First-principles data

| Compound | Space group | Case | Method | Remark | Result |
|---|---|---|---|---|---|
| reaction Ni(CH2CHCH2)(Cp)* + H* → Ni(CH2CHCH2)* + CpH* on Ni-terminated δ-Ni2Si(100) (axes b < a < c) | - | - | harmonic transition-state theory on rev-vdW-DF2 | this method missed its lab check on barriers; an adsorbate's ring lies on the surface, and has nearly left its metal | log10 of the forward rate constant in s⁻¹ (200 °C, per site at unit coverages) 6.1; log10 of the forward rate constant in s⁻¹ (300 °C, per site at unit coverages) 7.2; log10 of the forward rate constant in s⁻¹ (400 °C, per site at unit coverages) 8.0 |
| β-gallium(III) oxide | C2/m | Fe_Ga-Ca_Ga associate, charge +1, spin 3/2, on the Ga site with 6 O at a mean 2.00 Å and the Ga site with 6 O at a mean 2.00 Å, about C1 symmetry, nucleus: Ca with 6 O at 2.14 to 2.35 Å, part of the defect, 3.13 Å from the atom with the most spin | HSE06 | the ground state is unsure | quadrupole coupling eQVzz/h of ⁴³Ca -4.32 MHz; field-gradient asymmetry η 0.50; net spin on the atom (in its Voronoi cell) 0.003 electrons; net s spin on the atom (in its PAW sphere) 0.003 electrons; net p spin on the atom (in its PAW sphere) 0.001 electrons |